First-principles data

With DFT-PBEsol, we obtain for the (101) facet of Ru5TiSi4 [P4/mmm, no. 123] (11.5 Å thick) an E_surf of 2.88 J/m2.
Calculations on the (010) facet of Zn3NiY [P2_1/m, no. 11] (8.0 Å thick) with r²SCAN+rVV10 yield an E_surf of 1.51 J/m2.
Calculations on the (110) facet of ordered PdGe0.5Si0.5 [P4mm, no. 99] (19.3 Å thick) with DFT-PBEsol yield an E_surf of 0.84 J/m2.
With DFT (r2SCAN), we obtain for the (010) facet of SnCd2Cs2Te4 [C2/m, no. 12] (9.3 Å thick) an E_surf of 0.25 J/m2.
With DFT (r2SCAN), we obtain for the (11-20) facet of ordered Sr0.5Ca0.5Si2 [P-3m1, no. 164] (3.9 Å thick) an E_surf of 0.83 J/m2.
Calculations on the (11-20) facet of Sc2N [R-3m, no. 166] (8.0 Å thick) with DFT-PBEsol yield an E_surf of 1.81 J/m2.
With hybrid DFT (HSE06), we obtain for the (11-20) facet of ordered AlAs0.6Sb0.4 [R3m, no. 160] (4.1 Å thick) an E_surf of 0.54 J/m2.
Calculations on the (100) facet of InBiO3 [Pna2_1, no. 33] (8.9 Å thick) with MACE-MPA-0 (machine-learned potential) yield an E_surf of 0.72 J/m2.
Calculations on the (110) facet of Ga2ScLa [Fm-3m, no. 225] (10.0 Å thick) with DFT (r2SCAN) yield an E_surf of 0.99 J/m2.
Calculations on the (001) facet of Ta2ZrC3 [I4/mmm, no. 139] (6.8 Å thick) with PET-OMAD-S (machine-learned potential) yield an E_surf of 1.93 J/m2.
With vdW-DF3-opt2, we obtain for the (100) facet of Ga2PdRhLa [P4/nmm, no. 129] (8.7 Å thick) (remark: doubtful: it includes the strain energy of another functional's geometry) an E_surf of 1.40 J/m2.
Calculations on the (100) facet of Cu3Pt [I4/mmm, no. 139] (7.4 Å thick) with DFT (r2SCAN) yield an E_surf of 1.85 J/m2.